First-principles data

formula & theory & remark & ΔH_rxn(298 K) [eV] \\
\hline
reaction Mo((CH3)3CN)2Cl2(g) + 2/3 NH3(g) → Mo(s) + 2 CH3C(CH2)CH3(g) + H2(g) + 4/3 N2(g) + 2 HCl(g) & CCSD(T) with measured sublimation enthalpies & - & 1.77 \\
reaction Rh(EtCp)(CO)2(g) → Rh(s) + 19/20 cyclo[C(CHCH3)CHCHCHCH](g) + 2 CO(g) + 7/20 CH4(g) & ωB97M(2) with measured sublimation enthalpies & the same calculation in ωB97M-V missed its lab check & 1.82 \\
the reaction RuO4(g) + 8 N2H4(g) → Ru(s) + 8 NHNH(g) + 4 H2(g) + 4 H2O(g) & ωB97M(2) with measured sublimation enthalpies & the same calculation in ωB97M-V missed its lab check & 1.87 \\